Simulation summary

MACE-MPA-0 (machine-learned potential) predicts that BaSrNi2Si2 [P4mm, no. 99] has a volume of 25.1 Å^3/atom.
HSE06 gives Cd2Ge2AsP3 [C2, no. 5] (-2% [100] uniaxial strain) a volume of 23.0 Å^3/atom.
PBEsol gives TlInS [Cmcm, no. 63] (-2.4% (001) biaxial strain) a volume of 25.4 Å^3/atom.
HSE06 gives SrRu2GeAs [I4mm, no. 107] a volume of 19.0 Å^3/atom.